First-principles data

MgNb2Ti [P4/mmm]
functional: r²SCAN
density: 5.821 g/cm³
mean distance to the nearest neighbour: 2.780 Å
lattice constant a: 2.780 Å
lattice constant c: 9.524 Å
mean distance from the Nb site to its 12 nearest neighbours: 2.986 Å

aluminium sulphide [P3m1]
functional: r2SCAN+D3(BJ)
density: 2.575 g/cm³
mean distance to the nearest neighbour: 2.265 Å
lattice constant a: 3.550 Å
lattice constant c: 8.868 Å
mean distance from the S site to its first shell of neighbours: 2.289 Å
lab value: Al2S3 (wurtzite, P63mc): density = 2.55 g/cm³